HSE06 ΔSCF on r²SCAN geometries predicts that Zr_Hf-Y_Hf in m-hafnia (charge -1, atom: Y with 7 O at 2.17 to 2.35 Å, part of the defect) (remark: such values missed their lab check, which had only other elements) has an Y 3d core-level binding energy shift relative to substitutional Y on the Hf site in charge state -1 of 0.03 eV. r²SCAN+rVV10 gives the reaction O-GeCl3* + Sb(SiMe3)3 → O-GeCl2(Sb(SiMe3)2)* + SiMe3Cl (ligand swap with a co-reactant; following O-H* + GeCl4 → O-GeCl3* + HCl; the grafted Ge is bonded to one O of the surface) on α-cristobalite SiO2(101) with 4.9 single Si-OH groups per nm² (slab model with a 1.63 nm² lateral cell) (remark: not checked against measurements) an E_a from the adsorbed state of 0.54 eV, a transition-state energy relative to the separated reactants of -0.35 eV, an E_a,rev (from adsorbed products) of 1.63 eV and an E_a,overall incl. desorption (largest energy increase from any state to a later one) of 0.63 eV. HSE06-D3(BJ)//r²SCAN+rVV10 with a ωB97M-V cluster correction predicts that the reaction Si3H8(g) → Si3H7* + H* (dissociative adsorption) at the two atoms of one dimer (bare Si and bare Si) on otherwise chlorine-terminated Si(001)-2×1 surface (simulation box cross-sectional area: 2.36 nm2) (remark: not checked against measurements) has an energy of adsorption of the unreacted species (exothermic taken as negative) of -0.83 eV and an E_rxn of the product vs. separated reactants of -2.58 eV. ωB97M-V/C-PCM//B3LYP-D4 gives H3PO4 attack on cyclic SiF2O(SiH2O) (a molecular model of strained SiO2) in aqueous solution with cleavage of the Si–O bond at SiF2-O (1 M etchant, 3 more waters treated explicitly, associative channel) (remark: this method missed its lab check) a Gibbs free energy change from the separated reactants to the fourth intermediate (an adduct) at 25 °C of -20.9 kJ mol⁻¹, a G_rel of the 5th TS (Si-O bond scission, T = 25 °C, referenced to separated reactants) of -17.8 kJ mol⁻¹ and a free energy of the product complex with respect to the isolated reactants at 25 °C of -98.9 kJ mol⁻¹. ωB97M-V//r²SCAN+rVV10 predicts that the etch reaction SnF4(s) + 2 CF3COOH(g) → SnF2(CF3COO)2(g) + 2 HF(g) of crystalline SnF4 (I4/mmm) (remark: only r2SCAN+rVV10 has a lab check's verdict) has an overall reaction energy per atom removed of 1.72 eV. HISS predicts that substitutional N on an O site near the amorphous SiO2/amorphous InGaZnO4 interface (3.0 Å deep in a-InGaZnO4, measured from interface 1) (remark: one site in one model; a metastable level in HSE06; includes a wider rearrangement of the stack; an unsure charge correction; its depth differs with its charge; the same calculation in HSE06 missed its lab check) has a trap energy E_T − E_V for the +7/+6 transition, with respect to the a-InGaZnO4 valence band of 2.21 eV. r2SCAN gives a Ga atom (bonded to 5 O; 3.00 Å from the defect) at an O vacancy holding two H (charge 0; as two H on metals; the missing O was bonded to 1 In and 2 Ga; nearest metals Ga at 2.0 Å, In at 2.0 Å, Ga at 2.4 Å, Ga at 3.0 Å and Ga at 3.2 Å) in amorphous In-Ga-O with In:Ga = 1:5 (remark: not checked against measurements; a learned potential made the glass; with the core hole its sign may differ) a Ga 1s binding energy shift in the initial-state approximation, relative to the Ga mean in the pristine film of 0.30 eV and an initial-state contribution to the Ga 1s binding energy shift, referenced to the same atom with no defect present of 0.09 eV. HSE06 gives P on Ga's site in Ga7AlAs8 (F-43m) (an ordered alloy, on the 4a site with 4 As neighbours at a mean 2.46 Å, with the pure elements as reservoirs) (remark: not checked against measurements) a defect formation energy at mid-gap of 2.73 eV, an equilibrium charge state for a mid-gap Fermi level of 1 e, a ΔE_f(q = +2) with the Fermi energy at the VBM of 1.26 eV, a ΔE_f(q = +1) with the Fermi energy at the VBM of 1.99 eV and a ΔE_f(q = 0) with the Fermi energy at the VBM of 3.03 eV.